With r2SCAN meta-GGA, we obtain for a Ga atom (bonded to 4 O; 3.35 Å from the defect) at an O vacancy (charge +2; the missing O was bonded to 2 In, 1 Ga and 1 Zn; nearest metals In at 2.3 Å, Zn at 2.5 Å, In at 3.0 Å, Ga at 3.3 Å and Ga at 3.4 Å) in amorphous InGaZnO4 (cooled at 270 K/ps) (remark: such values missed their lab check; a learned potential made the glass; includes a lasting rearrangement of the glass) a C_Q(⁷¹Ga) of 26.6 MHz and an EFG tensor asymmetry of 0.29.